DFT results

| Compound | Space group | System | Theory | Remark | Result |
|---|---|---|---|---|---|
| As4Ca3Cu2Mn2 | P-3m1, trigonal | neutral V_Ca (12-fold site), 33-atom supercell | PBEsol | - | density of states within about 0.4 eV of the Fermi energy 0.282 states/eV per atom; cell spin magnetic moment 0.000 μB; maximum atom-resolved spin moment 3.410 μB |
| NiSnY | P31m, trigonal | In_Sn, substituted fraction x = 1/9 | r2SCAN | - | density of states within about 0.4 eV of the Fermi energy 0.467 states/eV per atom |
| GaPd14V | P4/mmm, tetragonal | neutral Vac_Pd (site 5 of 5), 32-atom supercell | r2SCAN+rVV10 | - | density of states within about 0.4 eV of the Fermi energy 0.981 states/eV per atom |
| hexagonal C40 titanium disilicide | - | - | BEEF-vdW | - | density of states within about 0.4 eV of the Fermi energy 0.436 states/eV per atom |
| NbW3 | Fm-3m | neutral Nb vacancy, 32-atom cell | PBEsol | - | density of states within about 0.4 eV of the Fermi energy 0.554 states/eV per atom |
| InLaZn3 | C2/m, monoclinic | Ga_Zn (4-fold site), substituted fraction x = 1/18 | r2SCAN | - | density of states within about 0.4 eV of the Fermi energy 0.404 states/eV per atom |
| Ni2PtZr2 | P4/mbm, tetragonal | - | r2SCAN+rVV10+SOC | - | density of states within about 0.4 eV of the Fermi energy 0.640 states/eV per atom |
| Mo2Cr3Fe | R-3m | V substituting for Mo, 1 in 8 | PBEsol | - | density of states within about 0.4 eV of the Fermi energy 1.379 states/eV per atom |
| TiPd6In | P4/mmm | neutral In-on-Ti antisite, 32-atom cell | r2SCAN | - | density of states within about 0.4 eV of the Fermi energy 0.548 states/eV per atom |
| GePdPt2 | Fmmm, orthorhombic | - | optB88-vdW | - | density of states within about 0.4 eV of the Fermi energy 0.360 states/eV per atom |
| As2In4NP | P-42m, tetragonal | neutral V_N, 32-atom supercell | r2SCAN | - | density of states within about 0.4 eV of the Fermi energy 0.138 states/eV per atom |
| BaPd2Au4 | I4/mmm | neutral Au-on-Ba antisite, 28-atom cell | r2SCAN | doubtful | density of states within about 0.4 eV of the Fermi energy 0.418 states/eV per atom |